{"formula": "AlSiP", "sg": "#160", "xc": "r2SCAN", "E_hull [meV per atom]": 61, "cohesive energy [eV atom⁻¹]": 4.32, "theoretical density [g/cc]": 2.32}
{"formula": "Cs2NaTiF6", "sg": "C2/m", "xc": "r²SCAN+U", "E_hull [meV per atom]": 0.0, "theoretical density [g/cc]": 4.27}
{"formula": "ZrSe2", "sg": "P63mc", "expt.": "ZrSe2 (P-3m1): cohesive energy 5.09 eV per atom (heats of formation); ZrSe2 (hexagonal, P-3m1): density 5.48 g/cm³", "xc": "r²SCAN+rVV10", "E_hull [meV per atom]": 6, "cohesive energy [eV atom⁻¹]": 5.36, "theoretical density [g/cc]": 5.30}
{"formula": "HfZrO4", "sg": "I41md", "xc": "r2SCAN", "E_hull [meV per atom]": 52, "cohesive energy [eV atom⁻¹]": 7.62, "theoretical density [g/cc]": 7.27, "DFT+SOC formation energy [eV atom⁻¹]": -3.718}